When the point defect V_As^{×} in tetragonal LiBeAs [P4/nmm] (supercell size: 48 atoms) is calculated with DFT-r2SCAN, the largest spin moment on one atom is 0.025 μB.